According to Boltzmann equation in r2SCAN, Ti3WN6 (Cmc21) has a ratio of coherence conductivity κc to total lattice thermal conductivity κL at room temperature (BTE with the r2SCAN functional) of 12.00 %, a lattice thermal conductivity anisotropy ratio κ_max/κ_min at room temperature (BTE, r2SCAN) of 2.39, a lattice contribution to the thermal conductivity along the least conducting axis at room temperature, calculated by solving the BTE with the r²SCAN functional of 2.74 W m⁻¹ K⁻¹, an average relative linewidth ⟨Γ/ω⟩ at room temperature from the r2SCAN phonon Boltzmann equation of 2.30 % and a directionally averaged lattice contribution to the thermal conductivity at room temperature (DFT, r2SCAN) of 5.08 W m⁻¹ K⁻¹.
According to Boltzmann equation in r2SCAN, dolomite-type BaTi(BO3)2 (R-3) has a ratio of coherence conductivity κc to total lattice thermal conductivity κL at room temperature (BTE with the r2SCAN functional) of 20.06 %, a lattice thermal conductivity anisotropy ratio κ_max/κ_min at room temperature (BTE, r2SCAN) of 3.49, a lattice contribution to the thermal conductivity along the least conducting axis at room temperature, calculated by solving the BTE with the r²SCAN functional of 0.95 W m⁻¹ K⁻¹, an average frequency-normalised phonon broadening at room temperature at the r2SCAN level of 5.6 % and an average κL at room temperature (BTE, r2SCAN) of 2.52 W m⁻¹ K⁻¹.
At the Boltzmann equation in r2SCAN level, tetragonal Cu₂GaAlSe₄ (#82) shows a ratio of coherence conductivity κc to total lattice thermal conductivity κL at room temperature (BTE with the r2SCAN functional) of 1.46 %, a lattice thermal conductivity anisotropy ratio κ_max/κ_min at room temperature (BTE, r2SCAN) of 1.00, a lattice contribution to the thermal conductivity along the least conducting axis at room temperature, calculated by solving the BTE with the r²SCAN functional of 6.78 W m⁻¹ K⁻¹, an average relative linewidth ⟨Γ/ω⟩ at room temperature from the r2SCAN phonon Boltzmann equation of 1.74 % and a directionally averaged lattice contribution to the thermal conductivity at room temperature (DFT, r2SCAN) of 6.79 W m⁻¹ K⁻¹.
At the Boltzmann equation in r2SCAN+rVV10 level, orthorhombic Y₂TeSe₂ (#71) shows a ratio of coherence conductivity κc to total lattice thermal conductivity κL at room temperature (BTE with the r2SCAN functional) of 2.17 %, a lattice thermal conductivity anisotropy ratio κ_max/κ_min at room temperature (BTE, r2SCAN) of 2.01, a lattice contribution to the thermal conductivity along the least conducting axis at room temperature, calculated by solving the BTE with the r²SCAN functional of 2.94 W m⁻¹ K⁻¹, an average relative linewidth ⟨Γ/ω⟩ at room temperature from the r2SCAN phonon Boltzmann equation of 2.95 % and an average κL at room temperature (BTE, r2SCAN) of 4.78 W m⁻¹ K⁻¹.
At the Boltzmann equation in r2SCAN+rVV10 level, Sr3In2P4 (Pnnm) shows a ratio of coherence conductivity κc to total lattice thermal conductivity κL at room temperature (BTE with the r2SCAN functional) of 4.43 %, a lattice thermal conductivity anisotropy ratio κ_max/κ_min at room temperature (BTE, r2SCAN) of 2.22, a lattice contribution to the thermal conductivity along the least conducting axis at room temperature, calculated by solving the BTE with the r²SCAN functional of 2.11 W m⁻¹ K⁻¹, an average relative linewidth ⟨Γ/ω⟩ at room temperature from the r2SCAN phonon Boltzmann equation of 1.62 % and an average κL at room temperature (BTE, r2SCAN) of 2.99 W m⁻¹ K⁻¹.
At the Boltzmann equation in r2SCAN+rVV10 level, SrZrSe3 (Pnma) shows a ratio of coherence conductivity κc to total lattice thermal conductivity κL at room temperature (BTE with the r2SCAN functional) of 13.00 %, a lattice thermal conductivity anisotropy ratio κ_max/κ_min at room temperature (BTE, r2SCAN) of 2.97, a lattice contribution to the thermal conductivity along the least conducting axis at room temperature, calculated by solving the BTE with the r²SCAN functional of 1.01 W m⁻¹ K⁻¹, an average relative linewidth ⟨Γ/ω⟩ at room temperature from the r2SCAN phonon Boltzmann equation of 2.20 % and an average κL at room temperature (BTE, r2SCAN) of 1.73 W m⁻¹ K⁻¹.
According to Boltzmann equation in r2SCAN, trigonal Y₂ScN₃ (#164) has a ratio of coherence conductivity κc to total lattice thermal conductivity κL at room temperature (BTE with the r2SCAN functional) of 4.04 %, a r2SCAN anisotropy ratio (max/min) of the lattice thermal conductivity κL at room temperature of 1.08, a smallest principal value of the lattice thermal conductivity tensor at room temperature calculated with the r²SCAN functional of 11.2 W m⁻¹ K⁻¹, an average frequency-normalised phonon broadening at room temperature at the r2SCAN level of 2.1 % and an average κL at room temperature (BTE, r2SCAN) of 11.80 W m⁻¹ K⁻¹.
At the Boltzmann equation in r2SCAN level, α-SrSiO₃ shows a ratio of coherence conductivity κc to total lattice thermal conductivity κL at room temperature (BTE with the r2SCAN functional) of 11.35 %, a lattice thermal conductivity anisotropy ratio κ_max/κ_min at room temperature (BTE, r2SCAN) of 1.41, a lattice contribution to the thermal conductivity along the least conducting axis at room temperature, calculated by solving the BTE with the r²SCAN functional of 2.63 W m⁻¹ K⁻¹, an average frequency-normalised phonon broadening at room temperature at the r2SCAN level of 2.2 % and an average κL at room temperature (BTE, r2SCAN) of 3.00 W m⁻¹ K⁻¹.